{"formula": "As2SbSe6", "sg": "C2/c, no. 15", "case": "(010) surface plane, film thickness 10.4 Å", "xc": "HSE06", "calculated electronic band gap [eV]": 0.00}
{"formula": "Zn2NI", "sg": "Pnma", "case": "Te substituting for I, 1 in 8", "xc": "PBEsol+D3(BJ)", "net spin magnetic moment per cell [μB]": 1, "largest atomic spin magnetic moment [μB]": 0.521}
{"formula": "RuPtP", "sg": "F-43m", "case": "(110) surface, 11.8 Å film", "xc": "r²SCAN", "E_vac − EF [eV]": 4.89}
{"formula": "STeW", "sg": "F-43m, no. 216", "case": "(001) surface plane, film thickness 15.2 Å", "xc": "SCAN+rVV10", "calculated electronic band gap [eV]": 0.00}